Simulation summary

Task: estimate the PBE+D3 result for a sheet of CdI2 (-0.8% biaxial strain in its plane).
Answer: strain energy 0.834 meV per atom and mean in-plane 2D stress (positive = tensile) -0.318 N/m